Calculations on the etch step *OH + *OH → *O + H2O(g) (H2O forming from OH and a neighbouring OH; once the site has reacted with 2 HF) on bare anatase TiO₂(101) (surface unit cell of 1.16 nm²) with r2SCAN+rVV10 (remark: not checked against measurements; a better way to the gas may need less; the initial surface may have a lower form) yield an overall barrier including desorption (largest rise from any state to a later one) of 1.17 eV.
With r2SCAN+rVV10, we obtain for O adsorbed on clean TiN(100), coverage 1.4 nm⁻² (surface unit cell of 0.71 nm²) (remark: a rebuilt layer, which a real surface needn't reach) a work function of 4.23 eV and a shift in work function (ΔΦ) caused by the surface modification of 1.43 eV.